Formula; Symmetry; Case; Theory; Remark; Result
HfO₂; Pca2₁; Ruᵢ, each chemical potential set to the energy per atom of the pure element; HSE06; "a lower state may be missing; an unsure finite-size correction; a hybrid suits this metal reservoir poorly; not checked against measurements"; ΔEf(q = +5) with the Fermi energy at the VBM -4.39 eV
ZrO2; P42/nmc; Hf on Zr's site, in the growth that favours it most, with chemical potentials relative to the elements of -0.74 eV for Hf and -0.49 eV for Zr; r2SCAN with HSE06 band edges; not checked against measurements; "ΔEf(q = +2) with the Fermi energy at the VBM -2.35 eV; ΔEf(q = +1) with the Fermi energy at the VBM -0.64 eV; ΔEf(q = 0) with the Fermi energy at the VBM 0.15 eV; midgap formation energy 0.15 eV"